* polar o-phase (Pca21) HfO2 (111) film with 5 layers of metal ions and vacuum on both sides, c as the polar axis, uptake of 1 H2O per surface in a 45 Å² cell: r²SCAN on r²SCAN+rVV10 geometries (remark: the same calculation in r2SCAN+rVV10 missed its lab check; includes the effect of the field from its faces' net charge) integral adsorption energy per H2O, starting from the uncovered film (negative for exothermic uptake) -1.631 eV
* polar o-phase (Pca21) Hf0.5Zr0.5O2 (001) film with 6 layers of metal ions and vacuum on both sides, polar along c, alternating Hf/Zr cation planes, 26 Å² surface cell with 1 O per face exchanged for 2 Cl each, faces named after the polarization direction as cut: HSE06 on r²SCAN+rVV10 geometries (remark: not checked against measurements; the film left that phase as it relaxed, and what it became depends on the search; rough, as the bare film leaves this phase) E_sub per substitution of 2 Cl for one O on the pristine slab, using HCl and producing H2O (negative when energetically favoured) -0.730 eV
* a free-standing (100) film of 8 cation layers cut from tetragonal (P42/nmc) ZrO2, indexed on a 3.6 × 3.6 × 5.2 Å cell, with 4 H2O taken up on each face per 37 Å² cell: r²SCAN on r²SCAN+rVV10 geometries (remark: the same calculation in r2SCAN+rVV10 missed its lab check; rough, as the bare film leaves this phase) integral adsorption energy per H2O, starting from the uncovered film (negative for exothermic uptake) -1.056 eV